Simulation summary

C3Hf3N4Nb4 (Cm) by DFT-PBEsol → average volume per atom 11.2 Å³/atom
GaSr2VO6 (P4/mmm) by TPSS → density of states within about 0.2 eV of the Fermi energy 0.091 states/eV per atom